Computed values

Within HSE, CaMgIn (P4/nmm) (remark: without LO-TO splitting) is found to have a highest phonon wavenumber at q = 0 (without LO–TO splitting) of 229 cm-1.
Within SevenNet-l3i5+D3(BJ) (machine-learned potential), AgAuS (P2_1/m) (+1% biaxial strain in the (100) plane) is found to have an energy difference ΔE with respect to the unstrained lattice of 0.852 meV per atom and an average in-plane normal stress (+ tensile, − compressive) of 0.605 GPa.